compound	system	theory	remark	result
MFM capacitor at 0 V (ferroelectric: tetragonal P4mm PbTiO₃ (001), both electrodes: Pt (001))	17 cation planes thick, ending in TiO2, fcc Pt strained to fit the film, abrupt single-domain model, planes counted from the interface that the polarization points away from	r²SCAN+rVV10	not checked against measurements	layer-resolved density of states at EF for cation layer 7 2.8e-06 per eV per cation; layer-resolved density of states at EF for cation layer 8 1.4e-07 per eV per cation; layer-resolved density of states at EF for cation layer 9 3.4e-06 per eV per cation; layer-resolved density of states at EF for cation layer 10 8.8e-07 per eV per cation; layer-resolved density of states at EF for cation layer 11 5.1e-05 per eV per cation; layer-resolved density of states at EF for cation layer 12 1.4e-05 per eV per cation
a shorted capacitor of tetragonal (P4mm) PbTiO3 (001) between Ir-ended IrAl(001) electrodes	17 cation planes thick, ending in PbO, CsCl-type IrAl strained to fit the film, abrupt single-domain model, planes counted from the interface that the polarization points away from	r²SCAN+rVV10	not checked against measurements; the electrode is strained by up to 8.3%	layer-resolved density of states at EF for cation layer 7 5.8e-06 per eV per cation; layer-resolved density of states at EF for cation layer 8 1.7e-06 per eV per cation; layer-resolved density of states at EF for cation layer 9 4e-07 per eV per cation; layer-resolved density of states at EF for cation layer 10 1.5e-06 per eV per cation; layer-resolved density of states at EF for cation layer 11 1.6e-06 per eV per cation; layer-resolved density of states at EF for cation layer 12 3.7e-05 per eV per cation
a shorted capacitor of wurtzite AlN (0001) between Ta(110) electrodes	8 cation planes thick, bcc Ta strained to fit the film, abrupt single-domain model, planes counted from the interface that the polarization points away from	r²SCAN+rVV10	not checked against measurements	layer-resolved density of states at EF for cation layer 7 0.0035 per eV per cation; layer-resolved density of states at EF for cation layer 8 0.019 per eV per cation
(001)-oriented polar orthorhombic Hf₀.₅Zr₀.₅O₂ (space group Pca2_1) between short-circuited titanium-terminated TiN(111) electrodes	8 cation planes thick, ordered alloy, rock-salt TiN strained to fit the film, abrupt single-domain model, polarization counted from cubic fluorite, polarized from bottom to top, with one O vacancy between cation planes 7 and 8 from the bottom, on a site that is threefold in the bulk, one per 79 Å², neutral cell, planes counted from the interface that the polarization points away from	r²SCAN+rVV10	not checked against measurements; the film became distorted at an interface	layer-resolved density of states at EF for cation layer 7 0.23 per eV per cation; layer-resolved density of states at EF for cation layer 8 0.43 per eV per cation
(001)-oriented SrMoO₃/P4mm-PbTiO₃/SrMoO₃ heterostructure with MoO₂-terminated electrodes under short-circuit boundary conditions	17 cation planes thick, ending in PbO, cubic perovskite SrMoO3 strained to fit the film, abrupt single-domain model, planes counted from the interface that the polarization points away from	r²SCAN+rVV10	not checked against measurements	layer-resolved density of states at EF for cation layer 7 0.0013 per eV per cation; layer-resolved density of states at EF for cation layer 8 0.14 per eV per cation; layer-resolved density of states at EF for cation layer 9 0.0033 per eV per cation; layer-resolved density of states at EF for cation layer 10 0.37 per eV per cation; layer-resolved density of states at EF for cation layer 11 0.0055 per eV per cation; layer-resolved density of states at EF for cation layer 12 0.62 per eV per cation
a shorted capacitor of polar (Pca21) HfO2 (001) between Ti(0001) electrodes	8 cation planes thick, hcp Ti strained to fit the film, abrupt single-domain model, polarization counted from cubic fluorite, planes counted from the interface that the polarization points away from	r²SCAN+rVV10	not checked against measurements	layer-resolved density of states at EF for cation layer 7 0.054 per eV per cation; layer-resolved density of states at EF for cation layer 8 0.26 per eV per cation
shorted metal/AlN/metal structure ((0001)-oriented wurtzite film, Re(0001) electrodes)	8 cation planes thick, hcp Re strained to fit the film, abrupt single-domain model, planes counted from the interface that the polarization points away from	r²SCAN+rVV10	not checked against measurements	layer-resolved density of states at EF for cation layer 7 0.0045 per eV per cation; layer-resolved density of states at EF for cation layer 8 0.016 per eV per cation
(0001)-oriented wurtzite Ga₀.₆₇Sc₀.₃₃N between short-circuited nitrogen-terminated NbN(111) electrodes	8 cation planes thick, ordered alloy with zigzag chains of the rarer cation, rock-salt NbN strained to fit the film, abrupt single-domain model, planes counted from the interface that the polarization points away from	r²SCAN+rVV10	not checked against measurements; the electrode is strained by up to 6.2%; an electrode reconstructed	layer-resolved density of states at EF for cation layer 7 0.0013 per eV per cation; layer-resolved density of states at EF for cation layer 8 0.011 per eV per cation
a shorted capacitor of polar (Pca21) Hf0.5Zr0.5O2 (001) between Mo(110) electrodes	8 cation planes thick, ordered alloy, bcc Mo strained to fit the film, abrupt single-domain model, polarization counted from cubic fluorite, with 1/2 O added and 1/2 H added for each outermost cation at its top interface, polarized away from the top interface, planes counted from the interface that the polarization points away from	r²SCAN+rVV10	not checked against measurements	layer-resolved density of states at EF for cation layer 7 0.0078 per eV per cation; layer-resolved density of states at EF for cation layer 8 0.16 per eV per cation